DFT results

Formula  Case  Functional  Remark  Mean cation Bader charge in cation layer 1 (counted from the face with the higher vacuum level) [e]  Mean cation Bader charge in cation layer 2 (counted from the face with the higher vacuum level) [e]  Mean cation Bader charge in cation layer 3 (counted from the face with the higher vacuum level) [e]  Mean cation Bader charge in cation layer 4 (counted from the face with the higher vacuum level) [e]  Mean cation Bader charge in cation layer 5 (counted from the face with the higher vacuum level) [e]  Mean cation Bader charge in cation layer 6 (counted from the face with the higher vacuum level) [e]
slab model of the antipolar orthorhombic Pbca Hf₀.₅Zr₀.₅O₂ (210) surface (free-standing, 8 cation layers)  indexed on a 10.0 × 5.2 × 5.1 Å cell, Hf and Zr in alternate planes, with 6 H2O taken up on each face per 73 Å² cell  r²SCAN+rVV10  not checked against measurements; sensitive to the arrangement of H  2.69  2.67  2.67  2.67  2.67  2.67